Calculated properties

Task: estimate the ωB97M-V/SMD//B3LYP-D4 result for Ti-O hydrolysis TS in water, Ti(OH)3-OTi(OH)3 cluster model of TiO2 (6 further explicit waters, in pure water, hydrolysis; at this point: Ti-O breaks).
Answer: Ti-O Wiberg bond order (bond to the leaving group) 0.04, intrinsic atomic orbital charge on the central Ti 1.39 e and intrinsic atomic orbital charge on the leaving O -0.69 e

Task: estimate the ωB97M-V/SMD//B3LYP-D4 result for the first transition state for breaking the Ti-N bond of the cluster Ti(OH)3-NHTi(OH)3 (modelling the oxidised surface of titanium nitride) with H2SO4 in water (3 further explicit waters, etchant at 1 mol/L, its parts already together, a path on which the metal first binds the new group; at this point: Ti-O forms).
Answer: Ti-O Wiberg bond order (forming bond) 0.04

Task: estimate the ωB97M-V/SMD//B3LYP-D4 result for the fourth intermediate in the aqueous cleavage of the Ti-O bond of Ti(OH)3-OSi(OH)3 (a cluster model of a silicate of Ti) by H2O2 (keeping its O-O bond) (3 further explicit waters, etchant at 1 mol/L, a path on which the metal first binds the new group; at this point: with the bond whole and a new group other than water on the metal).
Answer: Ti-O Wiberg bond order (bond to the leaving group) 0.27, intrinsic atomic orbital charge on the central Ti 1.48 e and intrinsic atomic orbital charge on the leaving O -0.86 e

Q: What does ωB97M-V/SMD//B3LYP-D4 give for the second intermediate in Ti–O bond cleavage of Ti(OH)3-OTi(OH)3 (TiO2 cluster model) by H3PO4 in water (no further explicit waters, etchant at 1 mol/L, a path on which the metal first binds the new group; at this point: with the bond whole and a new group other than water on the metal)?
A: The Ti-O Wiberg bond order (bond to the leaving group) is 0.94, the intrinsic atomic orbital charge on the central Ti is 1.47 e and the intrinsic atomic orbital charge on the leaving O is -0.69 e.